First-principles data

formula, space group, case, method, remark, result, measured
ScBiO4, P2/c, -, r²SCAN, -, formation enthalpy -2.1 eV per atom, -
Sr4Hf3SiB8O24, R-3, -, HSE06, -, calculated band-gap energy 6.9 eV, -
ordered Mg12InTe6.5Se6.5, R3, -, HSEsol, -, calculated band-gap energy (incl. SOC) 1.52 eV; density 3.77 g/cm³; E_compound − E_competing phases 69 meV per atom, -
Sc4Ta2C5, Cm, -, r²SCAN, -, formation enthalpy -0.8 eV per atom, -
NaTb2Mg2Nb3B12, P-6m2, -, r2SCAN+rVV10, -, mean atomic volume 12 A^3/atom, -
Sc8RhTi31N40, P4/m, neutral N vacancy, r²SCAN, -, total magnetic moment change ΔM upon vacancy formation 0.00 Bohr magnetons, -
AlBe2CuTe4, I-42m, H interstitial defect, "the study of a defect (r2SCAN, against HSE06's band edges)", -, "defect formation energy for a midgap Fermi level, minimized over the allowed atomic chemical potentials 1.50 eV", -
Be2Hg16GdLiSe20, P1, -, r2SCAN+rVV10, -, density 7.52 g/cm³; E_compound − E_competing phases 64 meV per atom; cohesive energy Ec 2.40 eV per atom, -
Tl2In3Re5O20, C2/c, -, r²SCAN, -, shear modulus μ 6 GPa; E-modulus 17 GPa, -
Ga6Cu6Y (101) surface, Immm, -, r²SCAN, "on the YCu2Ga2 side of (101), with the saddle 0.07 eV below the gas", r2SCAN E_act for surface dissociation of NH3 (gas-phase initial state) 0.00 eV, -
ordered Cs0.5Rb0.5InS2, C2/c, -, r²SCAN, -, density 3.81 g/cm³; E_compound − E_competing phases 3 meV per atom; cohesive energy Ec 3.43 eV per atom, -
NdLa2O4, P3m1, -, r²SCAN, 4f moments left out; the magnetic order is undecided, net spin moment 0.1 μB/atom, -
Rb13Ag2P5, P63/mmc, -, r2SCAN+rVV10, -, mean atomic volume 37 A^3/atom, -
Ni3CoTe8, R-3m, "(02-21) surface, no spin", r²SCAN, -, specific surface energy 0.4 J m-2, -
BiAsS3, P2_1/c, -, r2SCAN+rVV10, -, net spin moment 0.0 μB/atom, -
NH4Mo6S12·3NH3, Pc, -, r2SCAN+rVV10, -, mean atomic volume 14 A^3/atom, -
Be5TiN4, Pmma, -, HSE06, -, calculated band-gap energy 1.6 eV, -
GeNb2Te4, P21/c, -, HSE06, -, calculated band-gap energy 0.2 eV, -
CsNbWO5F2, Pmm2, -, r2SCAN+rVV10, -, mean atomic volume 15 A^3/atom, -
TiTl4O4, I-4, -, r²SCAN, -, ionisation energy of a hydrogen-like donor 30.1 meV; hydrogenic donor radius 13.2 angstrom; Eb (hydrogenic acceptor) 78.1 meV; aB* of a hydrogen-like acceptor 5.3 angstrom; static dielectric constant for point-charge screening 18.2, -
Os2Ti5O2, I4/mmm, -, r²SCAN, -, mean atomic volume 13 A^3/atom, -
AuGaF8, P-1, -, r2SCAN+rVV10, -, density 5.25 g/cm³; E_compound − E_competing phases 11 meV per atom; cohesive energy Ec 3.14 eV per atom, -
zinc blende boron monophosphide, -, -, r2SCAN+rVV10, -, density 2.98 g/cm³; E_compound − E_competing phases -305 meV per atom; cohesive energy Ec 5.42 eV per atom, "density = 2.9 g/cm³, cohesive energy = 5.1 eV per atom (heats of formation)"
Ti8P9, P6_3/mmc, -, r²SCAN, -, density 4.08 g/cm³; E_compound − E_competing phases 32 meV per atom; cohesive energy Ec 5.20 eV per atom; density of states at the Fermi level 0.40 per eV per atom, -